Q: What does PBEsol ΔSCF on r²SCAN+rVV10 geometries give for a surface Zn atom (bonded to 4 O; 2.5 Å below the adsorbate-free surface's top heavy atom) beside intact adsorbed SiMe2(NMe2)2 on amorphous InGaZnO4 with 6.9 OH per nm² (coverage 0.86 per nm²) (remark: its lab check passed, but had no case like this; one small patch, and a learned potential made the glass; the surface is metastable, as it has a lower form; a bond of the surface opens)?
A: The Zn 2p3/2 binding energy shift relative to the substrate peak is -0.02 eV.

Q: What does B2GP-PLYP-D3(BJ)//ωB97X-D3(BJ) give for the gas-phase dissociation Rh(hfac)(C2H4) → Rh(hfac) + C2H4 (hfac: hexafluoroacetylacetonato) (remark: not checked against measurements; a ground state's spin is unsure)?
A: The BDE(0 K) is 1.91 eV.

Q: What does ωB97M-V/SMD//B3LYP-D4 with no outer waters give for the aqueous conversion of [HfCl4(H2O)2] (octahedral, singlet) to [HfCl4(H2O)4] (dodecahedral, singlet) (balanced by liquid water) (remark: not checked against measurements)?
A: The ΔG⦵ at 25 °C is 29.0 kJ mol⁻¹.

Task: estimate the CCSD(T)//ωB97X-D3(BJ) result for the gas-phase dissociation InH2(NMe3) → InH2 + NMe3 (remark: not checked against measurements).
Answer: BDE(0 K) 0.84 eV

Q: What does r²SCAN+rVV10 give for the reaction GaCH3(g) + H* → GaH(CH3)* (insertion in a surface bond) at a surface P atom on H-terminated GaP(001)-(2×2) (one H on each dimer, 1.18 nm² cell) (remark: not checked against measurements)?
A: The pre-reaction adsorption energy, negative when bound is -0.89 eV and the E_rxn (product vs. separated reactants) is -1.81 eV.

Task: estimate the RPBE-D3//r²SCAN+rVV10 result for adsorbed AlCl₃ on clean GaSb(110) (coverage 0.63 per nm², intact) (remark: the same calculation in r2SCAN+rVV10 missed its lab check; counts from the monomer, though the vapour can be largely dimers).
Answer: binding energy to the surface (negative if bound) -1.57 eV

Q: What does r2SCAN meta-GGA give for 4H-SiC (P63mc) with Sb on 6.25% of the Si sites (3.0×10²¹ cm⁻³) (periodic array of neutral dopants, site beside 4 C (quasi-cubic), at the undoped r2SCAN lattice, site symmetry 3m) (remark: not checked against measurements; another form is close in energy, and other methods may prefer it)?
A: The spin-orbit-induced change in the band-filling energy E_F − E_c of the undoped host at equivalent rigid-band electron doping is 0.000 eV.

Task: estimate the r²SCAN+rVV10 result for wurtzite-structure AlN containing 16.7 at.% magnesium and 16.7 at.% silicon relative to total cations ((0001) film at +1% biaxial strain, one quasi-random Al32Mg8Si8N48 cell, single domain).
Answer: piezoelectric tensor component e33 at fixed internal coordinates -0.37 C/m², internal-relaxation part of the piezoelectric stress coefficient e33 2.01 C/m² and C33 (clamped-ion) 447 GPa

Q: What does ωB97M-V/SMD//B3LYP-D4 give for the aqueous reaction H2SO4 + Si(OH)3(OSiF(OH)2) → SiF(OH)2(OS(O)2(OH)) + Si(OH)4 (undissociated molecules at 1 mol/L in pure water, no explicit solvent) (remark: checked against only a few measurements)?
A: The Gibbs free energy of reaction at 25 °C is 27.6 kJ mol⁻¹ and the electronic energy difference ΔE_el (products minus reactants) is 28.4 kJ mol⁻¹.

Task: estimate the r²SCAN+rVV10 result for amorphous HfO2 with 6.7 OH per nm², after adsorbing 5.0 HF per nm² (1.20 nm² cell) (remark: a rebuilt layer, which a real surface needn't reach; from a provisional projection; one patch of a glass that a learned potential made).
Answer: bond-averaged F-Hf ICOHP for added F atoms with Hf coordination number 1 -5.67 eV and mean fluorine–hafnium bond order (ICOBI) for added fluorine bound to 1 Hf 0.62

Q: What does r²SCAN+rVV10 give for HfCl₄ on a single free h-BN sheet (coverage 0.74 per nm², intact)?
A: The deformation energy of the surface is 0.01 eV, the distortion energy of the adsorbate, E_dist,ads is 0.00 eV, the E_int between the deformed adsorbate and surface is -0.42 eV, the nonlocal vdW term of the adsorption energy is -0.28 eV, the change in zero-point energy upon adsorption is 0.01 eV and the highest harmonic wavenumber of the adsorbate is 397 1/cm.

Task: estimate the DFT (PBEsol) result for the band of the bend of NH bonded to two Si (the lower in wavenumber of 2 such; one mode per cell) at the reacting site after the step N-H* + MoF6 → N-MoF5* + HF on β-Si3N4(0001) with 6.0 NH2 and 6.0 NH per nm² (1.5 nm² cell) (remark: such values missed their lab check in r2SCAN+rVV10; the product may have lower forms).
Answer: ν̃_harm 725 1/cm

Q: What does RPBE on r²SCAN geometries give for an interstitial Si atom in Ti₂AlC (P6₃/mmc) (remark: not checked against measurements)?
A: The dissolution energy of Si, referenced to bulk Si is 0.23 eV.

Q: What does rev-vdW-DF2 on r²SCAN+rVV10 geometries give for Cu single atom + 2 V_Se (adjacent, both top layer) in free-standing 1H-WSe₂ monolayer (remark: the same calculation in r2SCAN+rVV10 missed its lab check)?
A: The E_ads at the most favorable site, referenced to the isolated atom, positive for binding is 2.93 eV, the saddle-point energy for permeation relative to the free atom is 0.09 eV, the energy at the global minimum site vs. adatom on the pristine sheet is -1.94 eV and the transition-state energy for passing through the sheet, relative to an adatom on the pristine sheet is 1.07 eV.

Q: What does HSE06 on r²SCAN+rVV10 geometries give for tetragonal (P42/nmc) ZrO₂:Al with Al at a cation-site fraction of 6.25% and compensating V_O at an O-site fraction of 1.56% (clamped to the polar phase's (001) plane at -2% biaxial strain, in its own lowest orientation, one quasi-random Zr30Al2O63 cell) (remark: not checked against measurements)?
A: The calculated band gap E_g (counting any defect levels) is 5.49 eV.

Task: estimate the r²SCAN+rVV10 result for wurtzite-structure AlN containing 25 at.% magnesium and 25 at.% silicon relative to total cations (stress-free, one quasi-random Al24Mg12Si12N48 cell, uniform polarization reversal through the layered hexagonal structure).
Answer: V/N_cation at the transition state 19.71 Å^3, ratio of lattice constants c/a at the transition state 1.268 and calculated band gap E_g (at the transition state) 2.70 eV

Q: What does r2SCAN meta-GGA give for the fcc Cu(111)/hcp Ru(0001) junction with 6.8 × 10¹⁴ C atoms/cm² at the interface (listed from the bottom up, matched at 13:12 surface cells, strained by up to 1.4%, each crystal's close-packed rows turned from the last one's by 16°) (remark: an idealized interface)?
A: The ⟨q_Bader⟩ of interlayer C is -0.85 e, the nearest-neighbor C-Cu distance (shortest) is 1.88 angstrom and the nearest-neighbor C-Ru distance (shortest) is 1.92 angstrom.

Q: What does r²SCAN+rVV10//rev-vdW-DF2 give for the (111) surface of HfSi (Pnma) (outer planes as cut: Si/Hf/Si/Si at depths of 0.0/0.1/0.8/1.2 Å, axes: 6.9 × 3.8 × 5.2 Å) (remark: not checked against measurements)?
A: The work function Φ is 4.22 eV.

Task: estimate the ωB97M-V/SMD//B3LYP-D4 result for the breaking of the Si–O bond by an aqueous OH⁻ ion in a SiF₃-OSi(NH₂)₃ cluster representing silicon oxynitride (3 further explicit waters, etchant at 1 mol/L, associative path) (remark: this method missed its lab check).
Answer: electronic energy change on forming the reactant complex from the isolated reactants -35.6 kJ mol⁻¹, first-intermediate (adduct) electronic energy relative to the free reactants -62.6 kJ mol⁻¹, second-step (2 H transfers) transition-state electronic energy relative to the reactants at infinite separation -59.4 kJ mol⁻¹, electronic energy of the second intermediate (adduct) relative to the isolated reactants -161.1 kJ mol⁻¹, relative electronic energy of TS3 (Si–O bond forming, separated reactants = 0) -119.1 kJ mol⁻¹ and ΔE(IM3, adduct) relative to separated reactants -130.1 kJ mol⁻¹

Q: What does r2SCAN meta-GGA give for titanium nitride (Fm-3m) (under a constant hydrostatic pressure of 4 GPa, in tension along [111], other stresses relaxed, stress and strain counted from the hydrostatic state) (remark: past the first instability in r2SCAN)?
A: The d(Ti–N) of the most stretched bond at tensile strain ε = 32.5% is 2.306 angstrom, the d(Ti–N) of the most stretched bond at tensile strain ε = 35% is 2.326 angstrom, the d(Ti–N) of the most stretched bond at tensile strain ε = 37.5% is 2.347 angstrom, the d(Ti–N) of the most stretched bond at tensile strain ε = 40% is 2.367 angstrom, the d(Ti–N) of the most stretched bond at tensile strain ε = 42.5% is 2.387 angstrom and the d(Ti–N) of the most stretched bond at tensile strain ε = 45% is 2.407 angstrom.

Task: estimate the r²SCAN+rVV10 result for tetragonal P42/nmc HfO₂ with Ce substituting 6.25% of the cations (clamped to the polar phase's (001) plane at 0% biaxial strain, in its own lowest orientation, one quasi-random Hf30Ce2O64 cell).
Answer: mean Bader net atomic charge on cerium 2.42 e, mean Bader net atomic charge on hafnium 2.74 e and mean Bader net atomic charge on oxygen -1.36 e

Q: What does r²SCAN+rVV10 give for polar Pca2₁ orthorhombic ZrO₂ ((001) film at +2% biaxial strain, single domain, axis 1 the long one and 3 along the polarization as counted from fluorite) (remark: not checked against measurements)?
A: The elastic stiffness coefficient c44 (Voigt notation) is 83 GPa, the elastic stiffness coefficient c55 (Voigt notation) is 71 GPa and the elastic stiffness coefficient c66 (Voigt notation) is 102 GPa.

Task: estimate the B2GP-PLYP-D3(BJ)//ωB97X-D3(BJ) result for the gas-phase dissociative electron attachment e⁻ + AsOCl → AsO + Cl⁻ (remark: not checked against measurements).
Answer: E_th (thermochemical, 0 K) -0.15 eV

Task: estimate the PBE0-D3(BJ)//ωB97X-D3(BJ) result for gaseous Cr(CO)2 (name: dicarbonylchromium) (remark: not checked against measurements; a ground state's spin is unsure).
Answer: adiabatic electron affinity (EA_a) 0.77 eV and VDE of the anion 0.91 eV